According to PBEsol, RhTe2Ti6 in P-62m has a C33 of 194.0 GPa, a C44 of 71.23 GPa, a νH of 0.307, a polycrystalline P-wave velocity of 5.605 km/s, a speed of sound (shear waves, polycrystal) of 2.957 km/s and an elastic Debye temperature θD of 380.1 K.
At the HISS level, RuZr5 in Cmmm (constrained to the Nb5Ru lattice) shows a calculated energy band gap of 0.00 eV.
According to PBEsol, In3NaP2Se2 in P-4m2 has a calculated energy band gap of 0.69 eV.
At the HSE06 level, CaO6TiY2 in R3 shows a calculated minimum direct band gap of 5.363 eV.
At the PBEsol level, Ni2V in Cmcm shows a heat of formation of -0.25 eV per atom.
According to PBEsol, MgSnTeO6 in P312 has a volume of 11.8 Å³/atom.
At the r2SCAN level, CsNa2RbTe4Ti in P2 shows an average distance between Cs and its 14 nearest neighbours of 4.351 angstrom and an average distance between Rb and its 14 nearest neighbours of 4.301 angstrom.
At the r2SCAN level, CoHfNiZr in Amm2 (+2% equibiaxial strain in (001)) shows a mean density of states in a window of roughly ±0.2 eV centred on EF of 0.747 states/eV per atom, an average band velocity magnitude at EF of 3.197 10⁵ m/s, a strain energy Es of 4.042 meV/atom and a mean biaxial stress (tension positive) of 2.002 GPa.
According to HSE06, BiCuS4Zr in Imma (under an applied pressure of 0.5 GPa) has a calculated minimum direct band gap of 1.139 eV.
At the HSE06 level, Rb3KH4 in Cmmm shows a calculated energy band gap of 3.90 eV.
According to TASK, BiF5Na2O in I4mm has a conduction-band effective mass of 1.46 m_e.
According to LDA, BrH2La in R-3m has a volume of 17.5 Å³/atom.
At the HSE06 level, AlCaRhSi2 in I-4m2 (remark: without LO-TO splitting) shows a highest phonon wavenumber at q = 0 (without LO–TO splitting) of 427 cm^-1.
At the AM05 level, Al2La2SSe3 in Pm shows a heat of formation of -1.33 eV per atom.
At the r2SCAN level, dimanganese nitride (Mn2N) in Pnnm shows a mean density of states in a window of roughly ±0.4 eV centred on EF of 0.470 states/eV per atom, a spin polarisation near the Fermi level of 5.50 % and a largest single-site spin moment (m_max) of 2.519 μ_B. Experimentally, Mn2N (ξ-Fe2N type, Pbcn) has an ordered moment of 1.4 μB (for Mn, 230 K, neutron diffraction).
At the HSE06 level, Ag2AsPN4 in I-4 shows a calculated energy band gap of 2.72 eV.